First-principles data

- Si5C3Ge2 (I-4m2), ε_biax = -0.8% in the (001) plane: HSE06 hybrid DFT theoretical energy band gap 0.0 eV
- ordered ZnS0.75Se0.25 (P-4m2): DD-RSH-CAM theoretical energy band gap 3.7 eV
- B3P2Sb (P3m1), +1.5% biaxial strain in the (0001) plane: sX-LDA theoretical energy band gap 0.6 eV
- AgCa2LiBr6 (R3), under uniaxial strain of +4.5% in the [1-100] direction, other dimensions fixed: GLLB-SC theoretical energy band gap 5.6 eV
- AgLaO3 (R-3c): HSE06 hybrid DFT theoretical energy band gap 0.0 eV
- GaHgBr4 (P-1), at 3 GPa: evGW0@PBEsol theoretical energy band gap 4.1 eV
- ordered In0.5Ga0.5S (Ima2): DD-r2SCANH theoretical energy band gap 1.6 eV
- TaHfAlO6 (P42nm), lattice fixed to that of ScHfTaO6: HSE06 hybrid DFT theoretical energy band gap 4.4 eV